Q: What does SevenNet-l3i5 (machine-learned potential) give for Mg_Zn (q = 0) in MgZnO2 (space group P3m1) (36-atom simulation cell, with respect to the elemental phases)?
A: The energy of formation is -2.35 eV.

Q: What does PBE give for a (11-20)-oriented Ge3Si surface (space group R3m) (H-capped slab of thickness 8.0 Å)?
A: The calculated direct gap E_g,dir is 1.207 eV.